Computed values

Compound  Space group  Case  Theory  Remark  Result
Ge(100)(2×1) with 0.5 ML OH and 0.5 ML H paired on each dimer, with OH confined to one side of the row  -  F atom (bonded to Ge of the surface) of reacted XeF2 (split into Xe (with no bond to the surface) and 2 × F (on Ge)), areal coverage of 0.78 per square nanometer  PBEsol ΔSCF on r2SCAN+rVV10 geometries  its lab check passed, but had no case like this; other products may be lower  F 1s BE (vs. E_vac of the adsorbate-free surface, one-point calibration to experiment) 689.25 eV
amorphous multicomponent oxide with In, Ga and Zn cations in a mole ratio of 4:1:1  -  In atom (bonded to 5 O; 3.39 Å from the defect) at interstitial H (charge +1; as a hydroxyl; nearest metals Zn at 2.3 Å, Ga at 2.5 Å, In at 2.6 Å, In at 3.4 Å and In at 3.4 Å)  r2SCAN meta-GGA  not checked against measurements; a learned potential made the glass; includes a lasting rearrangement of the glass; without the cell's charged background, about 0.2 eV higher per unit of positive charge; with the core hole its sign may differ  In 1s binding energy shift in the initial-state approximation, relative to the In mean in the pristine film -0.03 eV; In 1s BE shift (initial state only, same atom, defective minus pristine) -0.07 eV
C on N's site with added H near the interface of Al2O3 on GaN(0001)  -  1.5 Å into the GaN from interface 1, the Ga face, (0001), of GaN against Al2O3  HSE06 hybrid DFT  one site in one model; its depth differs with its charge; not checked against measurements  defect passivation energy with a reservoir of H2 molecules and a mid-gap Fermi level in GaN (negative for an exothermic reaction) -0.76 eV
clean Mo(110)  -  band of the skeletal bend at N bonded to two C and two Mo (mixed with the skeletal bend at Mo bonded to 10 Mo and N; one mode per cell) at the reacting site after the step SiH3(NiPr2) → SiH3* + NiPr2*, 1.1 nm² surface cell  GGA-PBEsol  such values missed their lab check in r2SCAN+rVV10; the product may have lower forms  harmonic frequency ω 566 1/cm
CF2 adsorbed on the clean α-Al2O3(1-102) surface  -  molecular adsorbate, areal density 0.82 nm⁻²  rev-vdW-DF2//r2SCAN+rVV10  not checked against measurements; at best metastable, as a reacted form is lower in r2SCAN+rVV10; a bond of the surface opens  adsorption energy, negative when adsorption is favourable -1.29 eV
monoclinic HfO2  -  complex of hafnium-site tin and hafnium-site tin, charge -1, spin 1/2, about C1 symmetry, nucleus: Hf with 7 O at 2.06 to 2.24 Å, 4.0 Å from the atom with the most spin  DD-PBE0 on HSE06 geometries  this charge is never the stable one; the isotropic part lacks core polarization  Hf-177 isotropic HFCC 9.29 MHz; ¹⁷⁷Hf anisotropic hyperfine parameter b (A∥ = a + 2b) 0.91 MHz
zinc-blende-type GaN alloyed with Mg and Ge at cation fractions of 4.17% and 4.17%, respectively  -  σ = 0, single SQS configuration, Ga44Mg2Ge2N48  r2SCAN+rVV10  -  effective coordination number (ECN) of N 4.0; mean bond distance of N to its bonded neighbours 1.943 angstrom
HfN  Fm-3m  cadmium interstitial defect  r2SCAN meta-GGA  not checked against measurements; it pushes an atom of N off its site  Cd defect formation energy (reference: elemental bulk Cd) 12.37 eV
amorphous Si4O5N2 with one added Co atom  -  q = +2, average of the lowest-energy sites of the cells  r2SCAN meta-GGA  this method missed its lab check; a learned potential made the glass  distance between Co and the closest atom 1.86 angstrom
Si(111) with each topmost Si atom capped by a single OH group  -  band of the Si-O stretch of OH bonded to Si (4 modes per cell) at the reacting site after the step O-H* + SiMe3(NMe2) → O-SiMe3* + HNMe2, 1.2 nm² surface cell  GGA-PBEsol  an idealized termination; the product may have lower forms  intensity-weighted band center in the harmonic approximation 796 1/cm
amorphous InGaZnO4 of low density (4.75 g/cm³)  -  In atom (bonded to 4 O; to 5 O without the defect; 2.48 Å from the defect) at an O vacancy (charge +2; the missing O was bonded to 1 In and 3 Zn; nearest metals Zn at 2.0 Å, Zn at 2.5 Å, In at 2.5 Å, Zn at 2.9 Å and Zn at 3.2 Å)  r2SCAN meta-GGA  not checked against measurements; a learned potential made the glass; without the cell's charged background, about 0.2 eV higher per unit of positive charge; with the core hole its sign may differ  In 1s binding energy shift in the initial-state approximation, relative to the In mean in the pristine film 0.44 eV; In 1s BE shift (initial state only, same atom, defective minus pristine) 0.10 eV
monoclinic ZrO2  P2_1/c  complex of oxygen-site fluorine and zirconium-site gallium, charge -2, on the O site with 3 Zr at 2.05 to 2.16 Å, atom: Ga with 5 O at 2.05 to 2.62 Å and 1 F at 2.34 Å, part of the defect  r2SCAN ΔSCF  such values missed their lab check, which had only other elements  Ga 2p core-level binding energy shift relative to substitutional Ga on the Zr site in charge state -1 -2.16 eV; initial-state contribution to the Ga 2p core-level shift relative to substitutional Ga on the Zr site in charge state -1 -1.73 eV; Ga 2p XPS shift due to final-state effects (referenced to gallium substituting for zirconium in the -1 charge state) -0.43 eV
beta-Ga2O3  -  gallium-site cobalt, Ga site, CN = 6 (O), d_avg = 2.00 Å, M = 2 μB (q = 0), 3 μB (q = -1), metastable at q = 0  DD-r2SCAN  a lower electronic state was found  configuration coordinate displacement ΔQ for the 0/-1 transition 1.86 amu^½ Å; largest shift in atomic position between the relaxed 0 and -1 charge states 0.17 angstrom
[Sn(C2H7O7P2)(H2O)3]⁺ dissolved in water  -  seesaw, singlet, ligand bound by 1 phosphoryl O, protonated at alcohol O and phosphoryl O ×3; ligand, in any protonation state: 1-hydroxyethane-1,1-diphosphonate  ωB97M-V/SMD//B3LYP-D4 with 12 explicit outer waters  -  total IAO charge of the explicit outer hydration shell 0.36 e
monoclinic (P21/c) HfO2 with Sr on 6.25% of the cation sites and compensating vacancies on 3.12% of the O sites  -  clamped to the polar phase's (111) plane at +2% biaxial strain, in its own lowest orientation, one quasi-random Hf30Sr2O62 cell  DFT-LDA  not checked against measurements; the polar phase is strongly distorted  relative energy with respect to the ferroelectric Pca2_1 film 20.5 meV per formula unit
bare bixbyite Y2O3(111)  -  etch step *YBr + HBr(g) → *YBr-Br + H (on 1 O) (HBr splitting its H-Br bond; once the site has reacted with 1 HBr), 1.94 nm² cell  r2SCAN+rVV10  -  newly formed Y–Br bond distance in the product state 2.97 angstrom